{"formula": "orthorhombic CaHLi2P", "sg": "Cmcm, No. 63", "xc": "DFT-HSE06", "remark": "doubtful: it includes the strain energy of another functional's geometry", "formation enthalpy [eV per atom]": -0.80}
{"formula": "Zr2Sc2Co3Ga", "sg": "P4mm", "case": "2 + 2 superlattice", "xc": "MACE-MPA-0 (machine-learned potential)", "formation enthalpy [eV per atom]": -0.38}